- MgB2F8 in C2/m, no. 12, nanosheet, 2-layer: r2SCAN+D3(BJ) average nearest-neighbor distance ⟨d_NN⟩ 1.442 angstrom, height difference Δz between the highest and lowest atoms 11.29 angstrom
- TiPd7 in I4/mmm, (100) surface, 5.8 Å film: DFT-r2SCAN average nearest-neighbor distance ⟨d_NN⟩ 2.673 angstrom, film thickness t from the outermost nuclear positions 4.002 angstrom, shortest interatomic distance 2.592 angstrom
- V-Ru compound V7Ru5 in Cmmm, no. 65, (010)-oriented surface, slab thickness = 18.9 Å: DFT-r2SCAN average nearest-neighbor distance ⟨d_NN⟩ 2.523 angstrom, film thickness t from the outermost nuclear positions 16.91 angstrom, shortest interatomic distance 2.425 angstrom
- Cd3Zn2S2Te3(100) surface in Imm2, no. 44, slab thickness = 8.6 Å: DFT-HSE06 average nearest-neighbor distance ⟨d_NN⟩ 2.547 angstrom, film thickness t from the outermost nuclear positions 8.031 angstrom, shortest interatomic distance 2.307 angstrom
- Ba-Pd-Al compound BaPd2Al5 in Immm, no. 71, (010)-oriented surface, slab thickness = 11.0 Å: DFT-r2SCAN average nearest-neighbor distance ⟨d_NN⟩ 2.601 angstrom, film thickness t from the outermost nuclear positions 9.722 angstrom, shortest interatomic distance 2.350 angstrom
- BaMnCoP2 in I-4m2, (100) surface, 5.7 Å film: DFT-r2SCAN (remark: doubtful) average nearest-neighbor distance ⟨d_NN⟩ 2.413 angstrom, film thickness t from the outermost nuclear positions 4.574 angstrom, shortest interatomic distance 2.117 angstrom
- potassium platinum fluoride KPtF6, film, in (11-20) orientation,, ≈7 Å thick, F → Cl substitution at the outermost F sites: DFT-PBEsol average nearest-neighbor distance ⟨d_NN⟩ 2.094 angstrom, height difference Δz between the highest and lowest atoms 7.726 angstrom, distance from a substituent to the closest unsubstituted atom of the slab 2.235 angstrom
- Cu-In compound CuIn3 in P21/m, no. 11, (010)-oriented surface, slab thickness = 3.9 Å: DFT-r2SCAN average nearest-neighbor distance ⟨d_NN⟩ 2.861 angstrom, film thickness t from the outermost nuclear positions 3.310 angstrom, shortest interatomic distance 2.856 angstrom
- Rh-Co-Ni compound RhCo5Ni in R3m, no. 160, (11-20)-oriented surface, slab thickness = 5.0 Å: DFT-PBEsol average nearest-neighbor distance ⟨d_NN⟩ 2.366 angstrom, film thickness t from the outermost nuclear positions 3.974 angstrom, shortest interatomic distance 2.334 angstrom
- praseodymium bismuth oxide Pr2BiO2 in I4/mmm, no. 139, (101)-oriented surface, slab thickness = 7.6 Å: DFT-PBEsol average nearest-neighbor distance ⟨d_NN⟩ 2.432 angstrom, film thickness t from the outermost nuclear positions 5.960 angstrom, shortest interatomic distance 2.172 angstrom
- Sn2SiGe2(110) surface in C2/m, no. 12, slab thickness = 9.7 Å: DFT-r2SCAN average nearest-neighbor distance ⟨d_NN⟩ 2.607 angstrom, film thickness t from the outermost nuclear positions 9.201 angstrom, shortest interatomic distance 2.487 angstrom
- barium magnesium yttrium oxide BaMgY2O5 in Immm, no. 71, (100)-oriented surface, slab thickness = 3.8 Å: DFT-HSE06 average nearest-neighbor distance ⟨d_NN⟩ 2.195 angstrom, film thickness t from the outermost nuclear positions 2.573 angstrom, shortest interatomic distance 2.115 angstrom